Calculated properties

GGA-PBEsol gives SrTa₂SO₅ (Cm, no. 8) an ε_s of 18.8.
GGA-PBEsol predicts that ordered Hg₀.₂₅Zn₀.₇₅S₀.₅Se₀.₅ (Pm, no. 6) (remark: doubtful) has an ε_s of 11.7.